Compound	Symmetry	Case	Method	Remark	Electron effective mass m* [m₀]	measured
Ga1 In1 O3	R3c	-	GLLB-SC	-	0.24	-
GaAl2Sb3	P3m1	-	WC	doubtful: the gap is so narrow that the bands may be inverted	0.03	-
TiO2-II	Pbcn	-3% biaxial strain in the (010) plane	mBJ	doubtful	1.61	unstrained TiO2 (anatase, I41/amd): electron mass 1 m_e (approximate)
rock-salt SrSe	Fm-3m	+1.2% uniaxial strain along [001]	PBE+D3(BJ)	doubtful	0.39	-
Mo1 S1 Se1	P6̄m2	+2.4% biaxial strain in the (0001) plane	GFN1-xTB (tight binding)	doubtful: it relaxed to a cell whose proportions differ from the given one's by over 8%	0.80	-
Sr2SeSO2	Cc	-	GLLB-SC	-	0.73	-
Al1 O4 Sc1 Zn1	R3m	+1.5% biaxial strain in the (0001) plane, other dimensions held	DFT-PBE	-	0.40	-
ordered Ga₀.₂₅Al₀.₇₅N	C2/m	-	DFT-PBEsol	-	0.29	-
S1 Se1 Sn1 Zn1	P6̄m2	-	DFT (LDA)	doubtful	0.71	-
Bi1 K1 O6 Zr2	C2/m	-	WC	-	1.30	-
ordered Si₀.₅Ge₀.₅Se₀.₅S₁.₅	P1	-	DFT-PBE	-	0.88	-
AgP2BiSe6	-	sheet, +1.5% biaxial strain in its plane	DFT-PBE	-	0.22	-
Br3 Cs1 I3 Rb1 Zr1	C2	-	DFT-PBEsol	doubtful	1.26	-
ordered PbHf₀.₅Ti₀.₅O₃	R3m	-	PBE+U	doubtful	1.31	-
Cr1 Mo1 O8 Sr2	I4̄m2	-	DFT-PBE	doubtful	2.04	-
ordered Mg₀.₆Cd₀.₄O	Immm	+1% biaxial strain in the (001) plane	DFT-PBEsol	-	0.25	-
Ga1 In2 Se3	-	two-dimensional crystal	DFT-PBEsol	-	0.17	-
S2 Se1 Zn3	I4̄m2	-	GLLB-SC	-	0.17	-
Ga1 N3 Sc2	C2/m	-	GLLB-SC	-	0.45	-
alpha-quartz GeO2	P3221	+1.5% uniaxial strain along [1-100], other dimensions held	DFT-PBEsol	-	0.41	-
YAl3O6	C2/m	-	DFT-PBE	-	0.39	-
zabuyelite (dilithium carbonate)	-	-2.25% biaxial strain in the (100) plane	DFT-PBEsol	-	1.76	-
Ca2 H1 P1	P6̄m2	at 6 GPa	DFT (LDA)	-	1.57	-
Al1 Ga2 In3 P6	P31m	+2% biaxial strain in the (0001) plane, other dimensions held	DFT-PBEsol	-	0.12	-
Sc3Y2Al3N8	Cm	-	SCAN	-	0.49	-
AlGa2As3	I-4m2	-	DFT-PBEsol	-	0.05	-
Cd2Zn3S5	R3m	-3% biaxial strain in the (11-20) plane	mBJ	-	0.27	-
ordered Zr₀.₅Hf₀.₅O₂	I4̄m2	+3% biaxial strain in the (001) plane	DFT-PBE	-	0.63	-
La1 Li1 O7 Sb2	I4̄m2	-	DFT (LDA)	doubtful: the gap is so narrow that the bands may be inverted	0.24	-
YTaO₄ (yttrium orthotantalate)	Cmmm	-	WC	doubtful	0.84	-
C2 Hf1 Si1	P3m1	-	WC	doubtful	0.61	-
MgZrO₃ (magnesium zirconium trioxide)	Cm	-	DFT-PBE	doubtful	1.51	-